Bi₂CaMg₂ in P3̄m1, No. 164 | r²SCAN+rVV10 | E_form -0.70 eV per atom
Ca₂Mn₂Ni₁₅ in R3̄m, No. 166 | DFT-r2SCAN | E_form -0.10 eV per atom
Li₄O₅W in I4, No. 79 | DFT-r2SCAN | E_form -2.36 eV per atom
AgF₆Ti in P1̄, No. 2 | DFT-r2SCAN | E_form -2.77 eV per atom
Mg2GaSbO6 in R3 | DFT-r2SCAN | E_form -2.32 eV per atom
Bi₂Li₈Te in I4/mmm, No. 139 | DFT-r2SCAN | E_form -0.77 eV per atom
CN₂Zn in I4̄2d, No. 122 | DFT-HSE06 | E_form -0.09 eV per atom
B₃Ba₃InO₉ in R3̄, No. 148 | DFT-r2SCAN | E_form -2.83 eV per atom